crystal; system; functional; remark; result
W(110) with a (2×1) array of threefold-coordinated O adatoms at a coverage of 0.5 ML; "reaction RuCp2 → C10H9Ru* + H* (by C-H scission, on the surface's metal atoms; RuCp2 = bis(cyclopentadienyl)ruthenium), 1.13 nm² cell"; r²SCAN+rVV10; not checked against measurements; reaction energy (from the separated reactants to the adsorbed products) -1.14 eV
OH-terminated amorphous HfO2 (6.7 OH nm⁻²); "reaction [C2H5O]* + Hf(NEtMe)4 → NEtMe* + [C2H5O]Hf(NEtMe)3 (Hf(NEtMe)4 = tetrakis(ethylmethylamido)hafnium) at a full inhibitor layer of ethanol (bound by EtOH + OH* → C2H5O* + H2O; 5.9 per nm²), 1.19 nm² cell, gas at 10 Pa"; transition-state theory on rev-vdW-DF2//r²SCAN+rVV10; "not checked against measurements; from a constrained structure, not a true saddle; one patch of a glass that a learned potential made; with estimated vibrations"; "log10 of the reverse rate constant in s⁻¹ (250 °C) -9.8; log10 of the reaction probability per collision (250 °C) -33.4"
clean (0001) facet of Ru; "reaction Hf(NMe2)4 → C8H23HfN4* + H* (by C-H scission; Hf(NMe2)4 = tetrakis(dimethylamido)hafnium) at a full inhibitor layer of 1,2-ethanedithiol (bound by ethanedithiol → C2H5S2* + ½ H2; 3.2 per nm²), less one molecule per cell,, 1.57 nm² cell, gas at 10 Pa"; transition-state theory on r²SCAN+rVV10; "not checked against measurements; assumes that the H is carried off; with estimated vibrations"; "log10 of the net rate per site in s⁻¹, ignoring competing reactions (150 °C) -1.8; log10 of the net rate per site in s⁻¹, ignoring competing reactions (250 °C) -2.8; log10 of the net rate per site in s⁻¹, ignoring competing reactions (350 °C) -3.4"
clean TiN(100); "reaction Ru(cymene)(chd) → Ru(cymene)* + chd* (Ru(cymene)(chd) = (1,3-cyclohexadiene)(p-cymene)ruthenium) at a full inhibitor layer of acetic acid (bound by AcOH → C2H3O2* + ½ H2; 5.6 per nm²), 1.78 nm² cell"; rev-vdW-DF2//r²SCAN+rVV10; "not checked against measurements; a surface atom is drawn up, over an unknown barrier; from a constrained structure, not a true saddle; its electronic state is in doubt; the inhibitors move aside, over an unknown barrier"; "transition-state energy (relative to the separated reactants) 6.41 eV; activation barrier (from the adsorbed state) 6.91 eV"
methylated amorphous SiO2 as a model for SiOCH, with 2.8 Si–CH3 nm⁻² and 1.4 OH nm⁻²; "dicarbonyl(cyclopentadienyl)cobalt adsorbed on a full inhibitor layer of acetic acid (bound by AcOH + OH* → C2H3O2* + H2O; 0.7 per nm²), 1.45 nm² cell"; transition-state theory on r²SCAN+rVV10; "not checked against measurements; one patch of a glass that a learned potential made; the slab may have a lower form; with estimated vibrations"; "Arrhenius activation energy of molecular desorption (250 °C) 0.61 eV; log10 of the prefactor of molecular desorption in s⁻¹ (250 °C) 17.2; log10 of the rate constant of molecular desorption in s⁻¹ (150 °C) 9.8; log10 of the rate constant of molecular desorption in s⁻¹ (250 °C) 11.3; log10 of the rate constant of molecular desorption in s⁻¹ (350 °C) 12.2"
clean Cu(111) vs. amorphous SiO2 with 4.1 OH/nm²; initial uptake of Si(NCO)4 with no inhibitor, precursor at 10 Pa; transition-state theory on rev-vdW-DF2//r²SCAN+rVV10 (no better than guessing on published processes); "this method missed its lab check on sticking probabilities; first steps on ideal surfaces, not a film's selectivity; one patch of a glass that a learned potential made; the limits are for a further step that takes 1 s or no time; the reference surface relaxed to a lower form; the slab has a lower form; this approach missed its lab check on selectivity; uptake on Cu(111) may be too high"; "lower limit of log10 of the uptake rate on Cu(111) over that on SiO2 (250 °C) -4.2; lower limit of log10 of the uptake rate on Cu(111) over that on SiO2 (350 °C) -5.2; upper limit of log10 of the uptake rate on Cu(111) over that on SiO2 (250 °C) -1.8; upper limit of log10 of the uptake rate on Cu(111) over that on SiO2 (350 °C) -1.3"
amorphous Si3N4, surface groups: 4.3 NH2/nm² + 4.3 NH/nm²; "reaction N-H* + Hf(NMe2)4 → N-Hf(NMe2)3* + HNMe2 (Hf(NMe2)4 = tetrakis(dimethylamido)hafnium) at a full inhibitor layer of (3-aminopropyl)triethoxysilane (bound by APTES → SiC9H22NO3* + H*; 1.7 per nm²), less one molecule per cell,, 1.16 nm² cell, gas at 10 Pa"; transition-state theory on HSE06-D3(BJ)//r²SCAN+rVV10; "not checked against measurements; its edge-sharing tetrahedra may be unusually reactive; one patch of a glass that a learned potential made; the slab has a lower form; with estimated vibrations"; "log10 of the net rate per site in s⁻¹, ignoring competing reactions (150 °C) 0.3; log10 of the net rate per site in s⁻¹, ignoring competing reactions (250 °C) -1.3; log10 of the net rate per site in s⁻¹, ignoring competing reactions (350 °C) -2.4"
clean (110) facet of Mo; "MoO2Cl2 adsorbed on a full inhibitor layer of pyridine (bound by pyridine → C5H4N* + ½ H2; 4.6 per nm²), 1.54 nm² cell, gas at 10 Pa"; transition-state theory on r²SCAN+rVV10; "not checked against measurements; it binds more strongly between the inhibitors; the adsorbed precursor is ionized, so this holds only at about one per cell; with estimated vibrations"; log10 of the equilibrium fractional coverage by the intact molecule, ignoring reactions (400 °C) -3.6
amorphous Al2O3 with 7.2 OH per nm²; "reaction [C2H5S2]* + MoCl5 → Cl* + [C2H5S2]MoCl4 at a full inhibitor layer of 1,2-ethanedithiol (bound by ethanedithiol + OH* → C2H5S2* + H2O; 2.7 per nm²), 1.11 nm² cell, gas at 10 Pa"; transition-state theory on optB88-vdW//r²SCAN+rVV10; "not checked against measurements; an unconfirmed saddle; one patch of a glass that a learned potential made; the slab has a lower form; with estimated vibrations"; "Arrhenius activation energy of the reaction from the adsorbed state (400 °C) 0.27 eV; log10 of the rate constant of the reaction from the adsorbed state in s⁻¹ (400 °C) 11.1; log10 of the reverse rate constant in s⁻¹ (400 °C) 8.3; log10 of the reaction probability per collision (400 °C) 0.0"
disordered RuO2 layer on Ru(0001), with 3.8 OH per nm² (a model of ruthenium's native oxide); "reaction [C5H5N]* + Ru(tmm)(CO)3 → [C5H5N]Ru(tmm)(CO)2* + CO (Ru(tmm)(CO)3 = tricarbonyl(trimethylenemethane)ruthenium) at a full inhibitor layer of pyridine (bound by pyridine → pyridine*; 1.9 per nm²), 1.57 nm² cell"; optB88-vdW//r²SCAN+rVV10; "not checked against measurements; from a constrained structure, not a true saddle; its electronic state is in doubt; one patch of a glass that a learned potential made; other bonds change too; the reference layer relaxed to a lower form; the true top may be higher"; "transition-state energy (relative to the separated reactants) 1.61 eV; activation barrier (from the adsorbed state) 2.81 eV"
clean (111) facet of Cu; "reaction [C4H9S]* + AlHMe2 → Me* + [C4H9S]AlHMe (AlHMe2 = hydridodimethylaluminium) at a full inhibitor layer of butanethiol (bound by BuSH → C4H9S* + ½ H2; 6.1 per nm²), 1.48 nm² cell"; optB88-vdW//r²SCAN+rVV10; "not checked against measurements; from a constrained structure, not a true saddle; the top may be a constrained point on the way into the layer"; "transition-state energy (relative to the separated reactants) 1.78 eV; activation barrier (from the adsorbed state) 2.21 eV"
amorphous MoO3 with 4.1 OH per nm² (a model of molybdenum's native oxide), carrying the product of MoOCl4 → MoOCl3* + Cl*; reaction MoOCl3* + H2 → MoHCl3(OH)*, 1.46 nm² cell, gas at 10 Pa; transition-state theory on HSE06-D3(BJ)//r²SCAN+rVV10; "not checked against measurements; one patch of a glass that a learned potential made; the precursor's own reaction is doubtful; with estimated vibrations"; log10 of the rate constant of the reaction from the adsorbed state in s⁻¹ (250 °C) -13.1
bare Cu(111) versus amorphous Al2O3 with 7.2 OH per nm²; initial uptake of (cyclopentadienyl)trimethoxohafnium with no inhibitor, precursor at 10 Pa; transition-state theory on rev-vdW-DF2//r²SCAN+rVV10 (no better than guessing on published processes); "this method missed its lab check on sticking probabilities; first steps on ideal surfaces, not a film's selectivity; one patch of a glass that a learned potential made; the limits are for a further step that takes 1 s or no time; the slab has a lower form; this approach missed its lab check on selectivity"; lower limit of log10 of the uptake rate on Cu(111) over that on Al2O3 (350 °C) -8.4
m-ZrO2(-111) hydroxylated with 4.5 bridging OH nm⁻²; "tetrakis(dimethylamido)zirconium adsorbed on a full inhibitor layer of butanethiol (bound by BuSH + OH* → C4H9S* + H2O; 3.0 per nm²), 1.33 nm² cell"; r²SCAN+rVV10; not checked against measurements; molecular adsorption energy (negative if bound) -1.08 eV
OH-terminated amorphous InGaZnO4 (6.9 OH nm⁻²); reaction O-H* + Hf(OtBu)4 → O-Hf(OtBu)3* + tBuOH (Hf(OtBu)4 = tetrakis(tert-butoxo)hafnium), 2.33 nm² cell; r²SCAN+rVV10; "one patch of a glass that a learned potential made; the slab has a lower form"; length of the new Hf-O bond in the product 2.08 Å